Calculated properties

crystal & case & method & remark & adsorption energy (negative if bound) [eV] \\
\hline
Si(nPr)(OMe)3 adsorbed on amorphous SiO2 with 4.1 F per nm² & coverage 0.69 per nm², intact & r2SCAN+rVV10 & not checked against measurements; one small patch, and a learned potential made the glass; the surface is metastable, as it has a lower form & -0.85 \\